Computed values

Compound  Case  Theory  Remark  Result
hydroxylated α-cristobalite SiO₂(101) (single silanols, 4.9 OH/nm²)  C atom (bonded to 3 H and C) of intact adsorbed AlH3(NEtMe2), coverage 0.61 per nm²  r2SCAN on r2SCAN+rVV10 geometries  -  Bader effective charge of carbon in the ground state -0.04 e; QTAIM charge of C in the presence of the core hole, including the hole's charge -1.12 e; adsorbate Bader electron gain in the core-hole state (overstates charge transfer) 0.05
bare monoclinic-phase HfO₂ (1̄11) substrate  C atom (in C2H6N; bonded to 3 H and N; C-N 1.46 Å) of reacted SiMe2(NMe2)2 (split into C4H12NSi (on Hf and O) and C2H6N (on Hf)), coverage 0.76 per nm²  r2SCAN on r2SCAN+rVV10 geometries  other products may be lower  Bader effective charge of carbon in the ground state 0.33 e; QTAIM charge of C in the presence of the core hole, including the hole's charge -0.76 e; adsorbate Bader electron gain in the core-hole state (overstates charge transfer) 0.19
Ru(0001)-(2×2) with 0.25 ML of O in hcp sites  C atom (in C8H10O2Ru; bonded to 3 C and Ru; one of 2 alike) of the adsorbed product of the step Ru(dmbd)(CO)3 → Ru(dmbd)(CO)2* + CO* (dmbd = 2,3-dimethylbutadiene), coverage 0.99 per nm²  r2SCAN on r2SCAN+rVV10 geometries  the product may have lower forms  Bader effective charge of carbon in the ground state -0.12 e; QTAIM charge of C in the presence of the core hole, including the hole's charge -1.21 e; adsorbate Bader electron gain in the core-hole state (overstates charge transfer) 0.87
β-Si₃N₄(0001) slab terminated by 6.0 NH₂ and 6.0 NH per square nanometer of surface  C atom (in C6H16HfN2; bonded to 3 H and C; one of 2 alike) of the adsorbed product of the step N-H* + N-Hf(NEtMe)3* → (N)2Hf(NEtMe)2* + HNEtMe (earlier: Hf(NEtMe)4 binds at N-H and loses NEtMe as HNEtMe), coverage 0.67 per nm²  r2SCAN on r2SCAN+rVV10 geometries  the product may have lower forms  Bader effective charge of carbon in the ground state 0.01 e; QTAIM charge of C in the presence of the core hole, including the hole's charge -1.10 e; adsorbate Bader electron gain in the core-hole state (overstates charge transfer) 0.10; full span of initial-state C 1s XPS shifts within the set of like atoms (highest − lowest) 0.12 eV
clean Mo(110)  C atom (bonded to 3 H and Si; one of 3 alike) of intact adsorbed SiMe3(NMe2), coverage 0.89 per nm²  r2SCAN on r2SCAN+rVV10 geometries  at best metastable, as a reacted form is lower  Bader effective charge of carbon in the ground state -0.79 e; QTAIM charge of C in the presence of the core hole, including the hole's charge -1.48 e; adsorbate Bader electron gain in the core-hole state (overstates charge transfer) 0.43
clean Ir(111)  C atom (bonded to H and 2 C, and to 2 Ir of the surface) of intact adsorbed (1,3-cyclohexadiene)(methylcyclopentadienyl)iridium, coverage 0.98 per nm²  r2SCAN on r2SCAN+rVV10 geometries  partly dissociated, with a bond stretched by over 18%  Bader effective charge of carbon in the ground state -0.25 e; QTAIM charge of C in the presence of the core hole, including the hole's charge -1.14 e; adsorbate Bader electron gain in the core-hole state (overstates charge transfer) 0.92
amorphous Al₂O₃ surface with OH at an areal density of 7.2 nm⁻²  C atom (in C12H33HfN4; bonded to 2 H, N and C; C-N 1.48 Å, C-C 1.52 Å) of reacted Hf(NEtMe)4 (turned into C12H33HfN4 (with H from the slab, on O)), coverage 0.45 per nm²  r2SCAN on r2SCAN+rVV10 geometries  one small patch, and a learned potential made the glass; the surface is metastable, as it has a lower form; other products may be lower  Bader effective charge of carbon in the ground state 0.33 e; QTAIM charge of C in the presence of the core hole, including the hole's charge -0.77 e; adsorbate Bader electron gain in the core-hole state (overstates charge transfer) 0.08
bare Si(100) slab with p(2×2) dimer buckling  C atom (in C3H9Si; bonded to 3 H and Si; one of 3 alike) of reacted SiMe3F (split into C3H9Si (on Si) and F (on Si)), coverage 0.85 per nm²  r2SCAN on r2SCAN+rVV10 geometries  other products may be lower  Bader effective charge of carbon in the ground state -0.65 e; QTAIM charge of C in the presence of the core hole, including the hole's charge -1.40 e; adsorbate Bader electron gain in the core-hole state (overstates charge transfer) 0.60; full span of initial-state C 1s XPS shifts within the set of like atoms (highest − lowest) 0.13 eV
clean (110)-oriented RuAl surface  C atom (in C14H17Ru; bonded to H and 2 C, and to 2 Ru of the surface) of reacted Ru(EtCp)2 (split into C14H17Ru (on Al and Ru) and H (on Ru)), coverage 1.00 per nm²  r2SCAN on r2SCAN+rVV10 geometries  other products may be lower  Bader effective charge of carbon in the ground state -0.33 e; QTAIM charge of C in the presence of the core hole, including the hole's charge -1.09 e; adsorbate Bader electron gain in the core-hole state (overstates charge transfer) 0.90
bare W(110)  C atom (in C2H5; bonded to 2 H and C, and to 3 W of the surface; one of 2 alike) of reacted AlEt3 (split into C2H5Al (on W) and 2 × C2H5 (on W)), coverage 0.88 per nm²  r2SCAN on r2SCAN+rVV10 geometries  other products may be lower  Bader effective charge of carbon in the ground state -0.53 e; QTAIM charge of C in the presence of the core hole, including the hole's charge -1.24 e; adsorbate Bader electron gain in the core-hole state (overstates charge transfer) 0.70; full span of initial-state C 1s XPS shifts within the set of like atoms (highest − lowest) 0.14 eV
clean Al(111)  C atom (bonded to 3 H and N; one of 8 alike) of intact adsorbed Hf(NMe2)4, coverage 0.91 per nm²  r2SCAN on r2SCAN+rVV10 geometries  -  Bader effective charge of carbon in the ground state 0.31 e; full span of initial-state C 1s XPS shifts within the set of like atoms (highest − lowest) 0.31 eV
clean (100)-oriented TiN surface  C atom (bonded to 2 H and 2 C; one of 2 alike) of intact adsorbed BuNH2, coverage 0.86 per nm²  r2SCAN on r2SCAN+rVV10 geometries  -  Bader effective charge of carbon in the ground state 0.10 e; full span of initial-state C 1s XPS shifts within the set of like atoms (highest − lowest) 0.10 eV